{"formula": "amorphous InGaZnO₄ surface bearing 6.9 OH groups per nm²", "case": "reaction O-Hf(NMe2)3* + H2O → O-Hf(NMe2)2(OH)* + HNMe2 (co-reactant's ligand exchange; following O-H* + Hf(NMe2)4 → O-Hf(NMe2)3* + HNMe2; the grafted Hf is bonded to one O and one OH of the surface), surface supercell of 1.16 nm²", "xc": "rev-vdW-DF2//r2SCAN+rVV10", "remark": "not checked against measurements; one patch of a glass that a learned potential made", "adsorption energy before reaction (negative if bound) [eV]": -1.07, "reaction energy (from the separated reactants to the separated products, at the best site found) [eV]": -1.03}
{"formula": "3C-carborundum", "sg": "F-43m, #216", "case": "carbon-site nitrogen complexed with a hydrogen interstitial defect, most stable geometry for each charge state", "xc": "HSE06", "remark": "the pair may not be bound; not checked against measurements", "transition level above the valence band top at a hydrostatic volume change of -1.5% (+2/0) [eV]": 1.191, "transition level above the valence band top at a hydrostatic volume change of +1.5% (+2/0) [eV]": 1.191, "transition level above the valence band top at -2% biaxial strain in the (001) plane in the most favourable orientation (+2/0) [eV]": 1.119, "transition level above the valence band top at +2% biaxial strain in the (001) plane in the most favourable orientation (+2/0) [eV]": 1.071, "transition level above the valence band top at -1% strain under uniaxial stress along [110] in the most favourable orientation (+2/0) [eV]": 1.125, "transition level above the valence band top at +1% strain under uniaxial stress along [110] in the most favourable orientation (+2/0) [eV]": 1.162}
{"formula": "CH₃CH(CH₃)NC(CH₃)NC(CH₂)CH₃ adsorbed on θ-CuAl₂(001) with Al termination", "xc": "RPBE//rev-vdW-DF2", "remark": "the same calculation in rev-vdW-DF2 missed its lab check", "formation energy (against CH4(g), NH3(g) and H2(g)) [eV]": 8.79}
{"formula": "pseudomorphic Al0.5Ga0.5N on GaN(0001)", "case": "mean line of the regular Ga atoms inside the Al0.5Ga0.5N in a stack", "xc": "PBEsol ΔSCF on HSE06 geometries", "remark": "one small model of the interface; the alloy is an ordered stand-in; includes this model's interface dipole", "difference of the Ga 2p binding energy from that of gaseous GaCl3 (the solid's counted from the valence band maximum of GaN, and the gas's from the vacuum level) [eV]": -10.04}
{"formula": "bare Ru(0001) slab", "case": "O atom (bonded to C, and to Ru of the surface; one of 2 alike) of intact adsorbed CoCp(CO)2, areal coverage of 0.99 per square nanometer", "xc": "RPBE ΔSCF on r2SCAN+rVV10 geometries", "remark": "its lab check passed, but had no case like this; at best metastable, as a reacted form is lower", "core-level O 1s binding energy (from the Fermi level, calibrated to one measured line) [eV]": 530.75}
{"formula": "process SnBr₃I(g) + e⁻ → SnBr₂I(g) + Br⁺(g) + 2e⁻", "xc": "CCSD(T)//ωB97X-D3(BJ)", "remark": "not checked against measurements", "thermochemical threshold energy at 0 K [eV]": 14.61}
{"formula": "interstitial O near the interface of SiO2 on Si(001) under 1.5% biaxial compression", "case": "d = 0.1 Å into Si from interface 1, 2-fold Si coordination for q = 0, 2-fold for q = -2", "xc": "HSE06", "remark": "one site in one model", "net spin moment (charge state -2) [μB]": 0.00, "length of the O atom's shortest bond, to Si (charge state -2) [Å]": 1.616, "intrinsic atomic orbital (IAO) charge of the O atom (charge state -2) [e]": -0.92}
{"formula": "elementary step BO* → B* + O* on the Si-terminated (111) surface of C54-TiSi₂", "xc": "harmonic transition-state theory on RPBE//rev-vdW-DF2", "remark": "the surface itself rearranges", "log10 of the forward rate constant in s⁻¹ (200 °C)": -2.7, "log10 of the forward rate constant in s⁻¹ (300 °C)": -0.2, "log10 of the forward rate constant in s⁻¹ (400 °C)": 1.5, "log10 of the backward rate constant in s⁻¹ (300 °C, per site at unit coverages)": 0.4}
{"formula": "wurtzite Zn0.67Mg0.33O with Na on 4.17% of the cation sites and compensating vacancies on 2.08% of the O sites", "case": "stress-free, one quasi-random Zn30Mg16Na2O47 cell", "xc": "LDA", "remark": "not checked against measurements", "static permittivity perpendicular to c (at fixed strain)": 7.41, "static permittivity along c (at fixed strain)": 8.68}
{"formula": "amorphous In-Ga-Zn oxide (In:Ga:Zn = 1:1:2)", "case": "O atom (bonded to 2 Ga and 1 Zn at 1.84 to 2.02 Å), defect-free, quenched sample 4", "xc": "r2SCAN with semicore states", "remark": "such values missed their lab check; a learned potential made the glass; the sign means little, as η is near 1", "quadrupole coupling C_Q of ¹⁷O [MHz]": 4.52}
{"formula": "the reaction CH2CN* → CHCN* + H* on Co(0001)", "xc": "harmonic transition-state theory on rev-vdW-DF2", "remark": "this method missed its lab check on barriers", "log10 of the forward rate constant in s⁻¹ (200 °C)": 5.2, "log10 of the forward rate constant in s⁻¹ (300 °C)": 6.6, "log10 of the forward rate constant in s⁻¹ (400 °C)": 7.6, "log10 of the backward rate constant in s⁻¹ (300 °C, per site at unit coverages)": 7.0}
{"formula": "gallium mononitride (GaN)", "case": "cobalt interstitial defect, charge +1, spin 1, about C3v symmetry, nucleus: Ga with 4 N at 1.86 to 2.06 Å and 1 Co at 2.26 Å, 2.26 Å from the atom with the most spin, mean of 3 alike", "xc": "PBEsol on HSE06 geometries", "remark": "the isotropic part lacks core polarization", "isotropic ⁶⁹Ga hyperfine coupling a [MHz]": -30.0, "axial ⁶⁹Ga hyperfine coupling b (A∥ = a + 2b) [MHz]": 1.01}
{"formula": "the reaction Co(iPr-amd)2(g) + 4 SiH3Cl(g) → CoSi2(s) + 2 CH3CCH(g) + 2 SiCl2(g) + 4 CH3CN(g) + C2H4(g) + 11 H2(g)", "case": "iPr-amd: N,N'-diisopropylacetamidinate", "xc": "ωB97M(2) with measured sublimation enthalpies and rev-vdW-DF2's formation energy of the solid", "remark": "the same calculation in ωB97M-V missed its lab check", "reaction enthalpy at 298 K [eV]": 10.32}
{"formula": "amorphous multicomponent oxide with In, Ga and Zn cations in a mole ratio of 4:2:3", "case": "In atom (bonded to 6 O; 3.57 Å from the defect) at an O vacancy holding one H (charge +1; as H on metal; the missing O was bonded to 3 In and 1 Zn; nearest metals In at 2.1 Å, In at 2.3 Å, Zn at 2.4 Å, In at 2.7 Å and Zn at 3.1 Å)", "xc": "r2SCAN", "remark": "not checked against measurements; a learned potential made the glass; without the cell's charged background, about 0.2 eV higher per unit of positive charge; with the core hole its sign may differ", "initial-state In 1s binding-energy shift (relative to its element's mean in the defect-free film) [eV]": 0.15, "initial-state In 1s binding-energy shift (relative to the same atom without the defect) [eV]": 0.12}
{"formula": "a-SiO₂ with an OH site density of 4.1 sites/nm²", "case": "bis(ethylcyclopentadienyl)ruthenium adsorbed on a full inhibitor layer of benzotriazole (bound by benzotriazole + OH* → C6H4N3* + H2O; 2.1 per nm²), supercell area of 1.45 nm²", "xc": "transition-state theory on r2SCAN+rVV10", "remark": "not checked against measurements; one patch of a glass that a learned potential made; the slab has a lower form; with estimated vibrations", "Arrhenius activation energy of molecular desorption (250 °C) [eV]": 0.93, "log10 of the prefactor of molecular desorption in s⁻¹ (250 °C)": 18.2, "log10 of the rate constant of molecular desorption in s⁻¹ (150 °C)": 7.1, "log10 of the rate constant of molecular desorption in s⁻¹ (250 °C)": 9.3, "log10 of the rate constant of molecular desorption in s⁻¹ (350 °C)": 10.7}
{"formula": "o-hafnium dioxide", "sg": "Pca2₁, #29", "case": "hafnium-site magnesium, best-case growth conditions for incorporation, μ_Mg = -4.85 eV and μ_Hf = -9.15 eV with the elemental standard states as zero", "xc": "r2SCAN with HSE06 band edges", "remark": "the defect may not keep this charge in a larger cell; not checked against measurements", "formation energy with Fermi level at valence band top (charge +2) [eV]": 3.28}
{"formula": "Mo(110) (clean surface)", "case": "MoCl5 adsorbed on a full inhibitor layer of methanethiol (bound by MeSH → CH3S* + ½ H2; 7.8 per nm²), less one molecule per cell,, supercell area of 1.54 nm²", "xc": "transition-state theory on optB88-vdW//r2SCAN+rVV10", "remark": "not checked against measurements; each molecule is taken to wait as the bound ion; the adsorbed precursor is ionized, so this holds only at about one per cell; with estimated vibrations", "Arrhenius activation energy of molecular desorption (400 °C) [eV]": 2.17, "log10 of the rate constant of molecular desorption in s⁻¹ (250 °C)": -4.1, "log10 of the rate constant of molecular desorption in s⁻¹ (400 °C)": 0.6, "log10 of the rate constant of molecular desorption in s⁻¹ (550 °C)": 3.5}
{"formula": "amorphous multicomponent oxide with In, Ga and Zn cations in a mole ratio of 3:1:2", "case": "O atom (bonded to 2 In and 2 Zn; 3.19 Å from the defect) at an O vacancy holding one H (charge +1; as H on metal; the missing O was bonded to 3 In; nearest metals In at 2.0 Å, In at 2.3 Å, In at 2.5 Å, Zn at 3.6 Å and In at 3.7 Å)", "xc": "r2SCAN", "remark": "such values missed their lab check; a learned potential made the glass", "quadrupole coupling C_Q of ¹⁷O [MHz]": 2.77, "field-gradient asymmetry η": 0.55}
{"formula": "amorphous Al2O3 with 7.2 OH per nm²", "case": "full inhibitor layer of acetic acid (bound by AcOH + OH* → C2H3O2* + H2O), 1.11 nm² cell, 5.4 molecules per nm²", "xc": "r2SCAN+rVV10", "remark": "one patch of a glass that a learned potential made; the full layer is unfavourable at 200 °C and 100 Pa; the slab has a lower form", "mean length of the O-Al bonds to the surface [Å]": 1.90, "mean Bader charge of a molecule's largest adsorbed fragment [e]": -0.87, "change in the cell's dipole moment from the uninhibited surface (positive if its positive end points outward) [e Å]": 0.51}
{"formula": "excess chlorine atom in a-WN", "case": "mean of the supercells, without zero-point correction", "xc": "RPBE on rescaled r2SCAN geometries", "remark": "not checked against measurements; a most stable site has a host atom moved to another place, and a lower one may have been missed; the glass itself settled at a site, which makes this unsure; a learned potential made the glass", "solution energy at the most stable site (per atom, from Cl2 gas) [eV]": 0.43}
{"formula": "an N vacancy near the interface of Si3N4 on Si(111)", "case": "1.2 Å into the amorphous Si3N4 from interface 2, at a site bonded to 3 Si", "xc": "TASK", "remark": "one site in one model; shallow levels aren't counted", "stable charge with the Fermi level at the VBM of Si [e]": 1, "stable charge with the Fermi level at the CBM of Si [e]": -1}
{"formula": "anatase titanium(IV) oxide", "case": "titanium-site aluminum, charge 0, spin 1/2, about Cs symmetry, nucleus: Ti with 6 O at 1.84 to 2.07 Å, 2.07 Å from the atom with the most spin", "xc": "r2SCAN on HSE06 geometries", "remark": "a lower, rearranged state exists; in a test radical the isotropic part was over 25% off the all-electron value", "isotropic ⁴⁷Ti hyperfine coupling a [MHz]": 4.92, "axial ⁴⁷Ti hyperfine coupling b (A∥ = a + 2b) [MHz]": -0.24}
{"formula": "titanium(III) nitride (TiN)", "sg": "Fm-3m, #225", "case": "[211] tensile deformation with full transverse and shear relaxation", "xc": "PBEsol", "true tensile stress (at 1% tensile strain) [GPa]": 4.69, "true tensile stress (at 2.5% tensile strain) [GPa]": 11.3, "true tensile stress (at 5% tensile strain) [GPa]": 21.3, "true tensile stress (at 7.5% tensile strain) [GPa]": 29.7, "true tensile stress (at 10% tensile strain) [GPa]": 36.4, "true tensile stress (at 12.5% tensile strain) [GPa]": 40.9}
{"formula": "Pt(111) (clean surface)", "case": "tetrakis(dimethylamido)hafnium adsorbed on a full inhibitor layer of trimethoxy(propyl)silane (bound by Si(nPr)(OMe)3 → SiC6H15O3* + ½ H2; 1.8 per nm²), supercell area of 1.67 nm²", "xc": "transition-state theory on r2SCAN+rVV10", "remark": "not checked against measurements; with estimated vibrations", "log10 of the rate constant of molecular desorption in s⁻¹ (150 °C)": 10.8}